Q: What does GGA-PBEsol give for a K atom occupying a La lattice site (K_La) in orthorhombic GaZn3La2Ge4 (#21) (site fraction 1/6)?
A: The lattice constant a is 6.353 Å, the lattice constant b is 6.338 Å, the lattice constant c is 9.828 Å, the mean distance from the doped site to its 18 nearest neighbours is 3.408 Å and the change in volume per atom is 0.443 %.

Task: estimate the r2SCAN+SOC result for the (110) facet of tetragonal ZnPd2Ta (#123) (t_film = 6.0 Å).
Answer: work function 4.40 eV

Q: What does HSE03 give for a Si atom occupying a Ge lattice site (Si_Ge) (next to 4 Ge and 4 Sn) in monoclinic ordered Sn0.6Ge0.4 (#8) (8.33% Si substitution)?
A: The density of states within about 0.4 eV of the Fermi level is 0.390 states/eV per atom.

Task: estimate the HSE result for monoclinic Zn3Hg3SeS3Te2 (#8).
Answer: energy of mixing from Hg3Zn3Se4Te2 and Hg3Zn3S4Te2 in the Cm structure 0.054 meV/atom

Q: What does HSE give for the (010) surface of Ga2Al3As4Sb (Imm2) (4.1 Å film)?
A: The computed band gap is 1.88 eV.

Task: estimate the r²SCAN result for a neutral Ni-on-P antisite in BaTiNiP2 (I-4m2) (25-atom cell).
Answer: mean outward shift of the defect site's first shell of neighbours -0.130 Å and largest shift of a host atom 0.299 Å

Q: What does r2SCAN+rVV10 give for a Zn atom occupying an In lattice site (Zn_In) (6-fold site) in orthorhombic In2Ba2O5 (#46) (site fraction 1/8) (remark: doubtful: the moment doesn't fit the electron count, so bands are partly filled on this k-mesh)?
A: The net spin moment of the cell is 0.667 μB and the largest spin moment on one atom is 0.109 μB.

Task: estimate the LDA result for a neutral vacant Sb site (Va_Sb) (site 3 of 8) in triclinic ordered In0.875Al0.125Sb (#1) (vs. pure elements, 32 atoms/cell) (remark: doubtful: it includes the strain energy of another functional's geometry).
Answer: formation energy 2.49 eV

Task: estimate the r²SCAN result for a Zn atom occupying a Ga lattice site (Zn_Ga) (next to 6 Ga, 1 Ni and 6 Pd) in rhombohedral Ga4NiPd3 (#146) (6.25% Zn substitution).
Answer: density of states within about 0.4 eV of the Fermi level 0.341 states/eV per atom

Task: estimate the GGA-PBEsol result for Sc3URe8 (P3m1).
Answer: density 15.06 g/cm³, mean distance to the nearest neighbour 2.737 Å, lattice constant a 5.243 Å, lattice constant c 8.627 Å, mean distance from U to its nearest neighbour 3.068 Å and mean distance from Sc to its nearest neighbour 3.059 Å

Task: estimate the SG4 result for the (100) surface of Pt5Ag4 (I4/mmm) (8.5 Å film) (remark: doubtful: it includes the strain energy of another functional's geometry).
Answer: surface energy 1.97 J/m2

Q: What does HSE give for a (10-10) film of IrPt2 (about 12 Å thick ({211} on the underlying cubic axes), with Pd for the outermost Pt)?
A: The work function is 5.09 eV.

Q: What does r²SCAN give for a Hf atom occupying a Zr lattice site (Hf_Zr) in cubic Zr3YN4 (#221) (site fraction 1/12)?
A: The substitution energy is 0.10 eV.

Task: estimate the GGA-PBEsol result for Fe substituting for Co in CoAuSn6 (R-3) (1 in 4).
Answer: spin polarisation near the Fermi level -8.88 %, net spin moment of the cell 1.36 μB and largest spin moment on one atom 1.269 μB

Q: What does GGA-PBEsol give for monoclinic SrSiAs2O8 (#12)?
A: The formation energy is -2.02 eV/atom.

Task: estimate the r²SCAN result for an Au atom occupying a Ni lattice site (Au_Ni) in Heusler Ni2LiGe (site fraction 1/16).
Answer: substitution energy 0.73 eV

Q: What does TASK give for the (010) facet of orthorhombic WYN3 (#26) (t_film = 11.8 Å)?
A: The ionization energy is 4.93 eV.

Q: What does HSEsol give for the (010) facet of monoclinic VSrO3 (#11) (t_film = 5.9 Å)?
A: The computed band gap is 3.21 eV.

Q: What does r2SCAN+SOC give for the (110) facet of tetragonal Ti3Hf2CN4 (#107) (t_film = 4.4 Å)?
A: The work function is 2.94 eV.

Q: What does HSE give for Hf6Si2P (P31m)?
A: The density of states within about 0.4 eV of the Fermi level is 0.243 states/eV per atom.

Task: estimate the vdW-DF-cx result for a Ta atom occupying a Mo lattice site (Ta_Mo) in α-MoB2 (#191) (site fraction 1/8).
Answer: density of states within about 0.4 eV of the Fermi level 0.476 states/eV per atom

Task: estimate the GGA-PBEsol result for a Sr atom occupying a Ca lattice site (Sr_Ca) in orthorhombic Cu2CaO3 (#59) (site fraction 1/8).
Answer: density of states within about 0.4 eV of the Fermi level 0.275 states/eV per atom

Q: What does HSE03 give for a neutral Sn antisite on the Pd site (Sn_Pd) (site 2 of 3) in tetragonal Sn3Pd4Sr2As (#115) (supercell of 30 atoms)?
A: The density of states within about 0.4 eV of the Fermi level is 0.397 states/eV per atom.

Task: estimate the HSE result for the (0001) facet of hexagonal Hg (#194) (t_film = 13.3 Å) (remark: doubtful: it includes the strain energy of another functional's geometry).
Answer: surface energy 0.16 J/m2